Calculated properties

compound, case, functional, remark, E_TS relative to neutral site + NH3(g) [eV], ΔE_FS vs. neutral site + NH3(g) [eV]
normal Si-Si bond near the interface between SiO2 and Si0.5Ge0.5(001) strained to the Si lattice constant, "1.6 Å into the Si0.5Ge0.5 from interface 1, total charge 0, reaction: Si-Si + NH3 → Si-NH2 + H-Si", r²SCAN+rVV10, one path at one site in one model; an end point may not be fully relaxed; not checked against measurements, 2.49, 0.79